DFT results

LaScNb2O8 (space group I-4) / DFT (PBEsol) (remark: doubtful) / mean electron mass 4.28 m_e
NiMnCs2I6 (space group P-3m1) / DFT (PBE) / lattice constant a 8.281 Å / lattice constant c 6.880 Å
zircon-type BNbO4, (1 1 0) surface plane, 8.9 Å film / PBE0@PBE / electron affinity 4.12 eV
GeSi5 (space group Imm2), (0 1 0) surface plane, 17.4 Å film, hydrogen-capped / PBE0@PBE / electron affinity 3.18 eV
ZnCdSe2 (space group P3m1), (11-20) surface plane, 8.3 Å film / DFT (PBE) / ionization energy 5.81 eV
ZnMg3CdTe5 (space group Pm) / PET-OMat-S (machine-learned potential) / volume 33.9 Å³/atom
NbSeTe (space group P-3m1) / PBE+rVV10L (remark: doubtful: it includes the strain energy of another functional's geometry) / energy of formation -0.63 eV/atom
Ag2SiTeO6 (space group R3), bismuth substitutional on silicon (Bi_Si), 1 in 4 / r2SCAN meta-GGA / largest spin moment on one atom 0.138 μB